Simulation summary

compound & symmetry & case & method & surface energy γ [J/m^2] \\
\hline
CsSnSe3 & P-1 & (100) surface, 11.8 Å film & PET-OMAD-S (machine-learned potential) & 0.16 \\